r²SCAN ΔSCF on r²SCAN+rVV10 geometries gives a surface Mo atom (bonded to 10 Mo, and to C and S of the adsorbate; 0.2 Å above the adsorbate-free surface's top heavy atom) beside reacted thiophene (rearranged) on adsorbate-free Mo (110) facet (coverage 0.89 per nm²) (remark: its lab check passed, but had no case like this; other products may be lower) an E_B(Mo 3d5/2) (E_F = 0, calibrated to one experimental line) of 227.79 eV, a Mo 3d5/2 core-level shift with respect to the substrate line of -0.11 eV, a Mo 3d5/2 core-level shift excluding final-state screening, relative to the same line of the substrate of -0.01 eV and a core-hole screening contribution to the Mo 3d5/2 BE shift relative to the substrate signal of -0.10 eV.
PBEsol on r²SCAN+rVV10 geometries gives a slab model of the orthorhombic Pca21 HfO2 (001) surface (free-standing, 6 cation layers) (polar axis c, with 1 × (F⁻ added on the positive face and O replaced by F on the negative face) per 26 Å² cell) (remark: not checked against measurements; rough, as the bare film leaves this phase) a ΔE_rxn per surface charge pair for bare slab + HF → modified slab + H2O of -1.265 eV.
harmonic transition-state theory on RPBE//rev-vdW-DF2 gives Ru(CH2CHCHCH2)(CO)(ads) → Ru(CH2CHCHCH2)(ads) + CO(ads) on Ru(0001) a 200 °C forward rate constant, log10(k/s⁻¹) of 9.4, a 300 °C forward rate constant, log10(k/s⁻¹) of 10.2, a 400 °C forward rate constant, log10(k/s⁻¹) of 10.7 and a log10 of the backward rate constant in site⁻¹ s⁻¹ at 300 °C and unit coverages of 8.8.
RPBE on rescaled r²SCAN geometries gives a self-supporting film (orientation (100), thickness 1.83 nm) of zirconium mononitride (Fm-3m, No. 225) (8 atomic layers, 300 K, current along [001]) (remark: not checked against measurements) a ballistic conductance per unit width at E − E_F = -0.2 eV of 21.3 G₀/nm, a ballistic conductance per unit width at E − E_F = -0.1 eV of 21.6 G₀/nm, a ballistic conductance per unit width at E − E_F = +0.1 eV of 22.4 G₀/nm and a ballistic conductance per unit width at E − E_F = +0.2 eV of 23.4 G₀/nm.